Calculated properties

1. WSiGe (No. 153): MS0 excess enthalpy over a mechanical mixture of P6222 WSi2 and P6222 WGe2 27.56 meV per atom